Task: estimate the r2SCAN meta-GGA result for orthorhombic BaGa2O3S in Imm2, #44.
Answer: theoretical density 4.84 g/cm3, E_compound − E_competing phases 14 meV atom⁻¹ and cohesive energy 4.93 eV/atom

Task: estimate the r2SCAN meta-GGA result for ZrO(SO4) in I-4m2.
Answer: theoretical density 3.78 g/cm3, E_compound − E_competing phases 52 meV atom⁻¹ and cohesive energy 5.62 eV/atom

Q: What does DFT (PBEsol) give for tetragonal CeRhPt4Si in P4/mmm, #123?
A: The theoretical density is 15.39 g/cm3 and the total density of states (TDOS) at EF is 0.29 per eV per atom.

Q: What does r2SCAN meta-GGA give for NbTc2Sb in Fm-3m?
A: The theoretical density is 10.52 g/cm3, the E_compound − E_competing phases is -23 meV atom⁻¹, the cohesive energy is 5.63 eV/atom and the total density of states (TDOS) at EF is 0.12 per eV per atom.

Q: What does r2SCAN meta-GGA give for orthorhombic CaAuCd in Pnma, #62?
A: The theoretical density is 8.23 g/cm3, the E_compound − E_competing phases is -38 meV atom⁻¹, the cohesive energy is 2.87 eV/atom and the total density of states (TDOS) at EF is 0.43 per eV per atom.

Measurements on IrAs2 (P21/c) find a density of 10.86 g/cm³ (300 K).
Task: estimate the r2SCAN meta-GGA result for IrAs2 in Fm-3m.
Answer: theoretical density 10.64 g/cm3, cohesive energy 4.48 eV/atom and total density of states (TDOS) at EF 0.364 per eV per atom

Q: What does rev-vdW-DF2 give for orthorhombic HgTaS2 in Aem2, #39?
A: The theoretical density is 8.43 g/cm3 and the total density of states (TDOS) at EF is 0.49 per eV per atom.

As measured, AlPO4 (C2221) has a density of 2.28 g/cm³ (orthorhombic (pseudotetragonal), calculated from X-ray cell).
Task: estimate the r2SCAN meta-GGA result for α-cristobalite aluminium orthophosphate.
Answer: theoretical density 2.31 g/cm3, E_compound − E_competing phases 7 meV atom⁻¹ and cohesive energy 5.91 eV/atom

Q: What does r2SCAN+rVV10 give for tetragonal BaAcTe2 in P4/mmm, #123?
A: The theoretical density is 6.53 g/cm3, the E_compound − E_competing phases is 21 meV atom⁻¹, the cohesive energy is 4.69 eV/atom and the total density of states (TDOS) at EF is 0.36 per eV per atom.

Q: What does r2SCAN meta-GGA give for tetragonal MoBeSi in P4/nmm, #129?
A: The theoretical density is 6.05 g/cm3, the cohesive energy is 4.85 eV/atom and the total density of states (TDOS) at EF is 0.578 per eV per atom.

Task: estimate the r2SCAN+rVV10 result for RbGe3TaO9 in P-6c2.
Answer: theoretical density 4.79 g/cm3, E_compound − E_competing phases 33 meV atom⁻¹ and cohesive energy 5.60 eV/atom

Task: estimate the r2SCAN meta-GGA result for TmAgZn in Pnma.
Answer: theoretical density 9.51 g/cm3, E_compound − E_competing phases 47 meV atom⁻¹ and total density of states (TDOS) at EF 0.59 per eV per atom

Task: estimate the r2SCAN+rVV10 result for monoclinic Ag2Cd5In4Se12 in P2_1, #4.
Answer: theoretical density 5.48 g/cm3, E_compound − E_competing phases 29 meV atom⁻¹ and cohesive energy 3.05 eV/atom

Task: estimate the r2SCAN+U result for orthorhombic MgCrMoO4 in Imma, #74.
Answer: theoretical density 4.99 g/cm3 and E_compound − E_competing phases 12 meV atom⁻¹

Task: estimate the r2SCAN meta-GGA result for monoclinic CuGa2Ge2P5 in C2, #5.
Answer: theoretical density 4.27 g/cm3, E_compound − E_competing phases 16 meV atom⁻¹ and cohesive energy 3.72 eV/atom

Measurements on LaAl (Cmcm) find a density of 5.145 g/cm³ (X-ray density).
Task: estimate the r2SCAN meta-GGA result for orthorhombic LaAl in Cmcm, #63.
Answer: theoretical density 5.18 g/cm3, E_compound − E_competing phases -20 meV atom⁻¹, cohesive energy 4.23 eV/atom and total density of states (TDOS) at EF 0.35 per eV per atom